First-principles data

r²SCAN predicts that ordered CaIn1.5Ga0.5 (space group #156) (remark: metallic, and in good metals electrons carry most of the heat) has a K/μ of 1.31, a longitudinal wave speed c_L of 4.20 km s⁻¹, a transverse speed of sound of 2.59 km s⁻¹, an average speed of sound of 2.86 km s⁻¹, a characteristic Debye temperature Θ of 289 K and an amorphous limit of the lattice thermal conductivity of 0.60 W m-1 K-1.
r²SCAN predicts that ScGeNbO6 (space group #102) has a K/μ of 2.00, a longitudinal wave speed c_L of 8.39 km s⁻¹, a transverse speed of sound of 4.60 km s⁻¹, an average speed of sound of 5.13 km s⁻¹, a characteristic Debye temperature Θ of 686 K and an amorphous limit of the lattice thermal conductivity of 2.0 W m-1 K-1.
r²SCAN gives Ba2RhAu (space group #11) (remark: metallic, and in good metals electrons carry most of the heat) a K/μ of 2.46, a longitudinal wave speed c_L of 2.57 km s⁻¹, a transverse speed of sound of 1.32 km s⁻¹, an average speed of sound of 1.48 km s⁻¹, a characteristic Debye temperature Θ of 141 K and an amorphous limit of the lattice thermal conductivity of 0.30 W m-1 K-1.
r2SCAN+rVV10 predicts that NbS2BrCl (space group #2) has a K/μ of 1.84, a longitudinal wave speed c_L of 3.58 km s⁻¹, a transverse speed of sound of 2.01 km s⁻¹, an average speed of sound of 2.24 km s⁻¹, a characteristic Debye temperature Θ of 234 K and an amorphous limit of the lattice thermal conductivity of 0.52 W m-1 K-1.